First-principles data

HISS run on Zn3MgSr4Ge4 [C2/m] (remark: doubtful: it includes the strain energy of another functional's geometry) finished: ΔE relative to the Imm2 configuration = -0.069 meV/atom
r2SCAN run on RbKMg2BiSb [Amm2] (remark: doubtful: it includes the strain energy of another functional's geometry) finished: ΔE relative to the Imm2 configuration = -0.210 meV/atom